Simulation summary

PBEsol on r2SCAN+rVV10 geometries predicts that rutile-structured TiO$_2$ with 2 yttrium substituted for titanium and 1 missing oxygen atom per 8 formula units (fully strained (110) epilayer on IrO$_2$, lowest-energy configuration sampled, SG Cm, axes as in ideal rutile, a ≤ b) (remark: this method missed its lab check; the rutile cell is partly reconstructed; for one orientation of the dopants) has an electronic contribution to the permittivity along a of 5.32, a high-frequency dielectric constant along b of 5.62 and an optical permittivity ε$_∞$ along c of 6.03.
DFT (LDA) gives anatase TiO2 with 1 Sr for Ti and 2 F for O in 16 formula units (lowest arrangement found, stress-free, space group P-4m2, the ideal anatase cell's axes a ≤ b) (remark: the same calculation in PBEsol on the r2SCAN+rVV10 structure missed its lab check) an electronic contribution to the permittivity along a of 6.20, a high-frequency dielectric constant along b of 6.20 and an optical permittivity ε$_∞$ along c of 5.85.
PBEsol on r2SCAN+rVV10 geometries gives vacancy-containing SrHfO$_3$ perovskite (1 Sr-site and 1 O-site vacancy in 8 formula units) (most stable configuration found, stress-free, Pm symmetry, pseudocubic setting (a ≤ b ≤ c)) (remark: this method missed its lab check) an electronic contribution to the permittivity along a of 4.31, a high-frequency dielectric constant along b of 4.33 and an optical permittivity ε$_∞$ along c of 4.20.
DFT (LDA) gives (Al, H) co-doped rutile TiO$_2$ (1 Ti-site Al and 1 interstitial H in 8 f.u.) (most stable arrangement found, (001)-oriented film, 0% in-plane biaxial strain, P1 symmetry, axes of the ideal rutile cell, a ≤ b) (remark: the same calculation in PBEsol on the r2SCAN+rVV10 structure missed its lab check) an electronic contribution to the permittivity along a of 6.52, a high-frequency dielectric constant along b of 6.62 and an optical permittivity ε$_∞$ along c of 7.57.
DFT (LDA) gives Ruddlesden-Popper Ba2ZrO4 ((001) film at -2% biaxial strain, space group Cmce, the ideal Ruddlesden-Popper cell's axes a ≤ b) (remark: the same calculation in PBEsol on the r2SCAN+rVV10 structure missed its lab check) an electronic contribution to the permittivity along a of 4.56, a high-frequency dielectric constant along b of 4.56 and an optical permittivity ε$_∞$ along c of 4.64.
DFT (LDA) predicts that the 4-formula-unit SrTiO$_3$ perovskite supercell with 3 Ba substituted for Sr (lowest arrangement found, (111) film at -2% biaxial strain, space group Pm, pseudocubic axes a ≤ b ≤ c) (remark: the same calculation in PBEsol on the r2SCAN+rVV10 structure missed its lab check; for one orientation of the dopants) has an electronic contribution to the permittivity along a of 6.53, a high-frequency dielectric constant along b of 6.53 and an optical permittivity ε$_∞$ along c of 6.53.
DFT (LDA) gives anatase-type TiO$_2$ with Zr occupying 6 of the Ti sites in 8 formula units (P$\bar{1}$, one SQS, σ$_{ij}$ = 0, ideal anatase frame with a ≤ b) (remark: the same calculation in PBEsol on the r2SCAN+rVV10 structure missed its lab check) an electronic contribution to the permittivity along a of 5.05, a high-frequency dielectric constant along b of 5.08 and an optical permittivity ε$_∞$ along c of 4.72.
PBEsol on r2SCAN+rVV10 geometries gives rutile-phase TiO$_2$ ((001)-oriented film, pseudomorphic on WO$_2$, I$\bar{4}$ symmetry, axes of the ideal rutile cell with a ≤ b) (remark: this method missed its lab check) an electronic contribution to the permittivity along a of 5.66, a high-frequency dielectric constant along b of 5.66 and an optical permittivity ε$_∞$ along c of 7.73.